Simulation summary

Compound; Symmetry; Case; Theory; Strain along the (001) plane normal [%]
tetragonal Cd1 Rb1 Sb1; P4/nmm; +1.2% biaxial strain in the (001) plane; DFT-r2SCAN; -1.004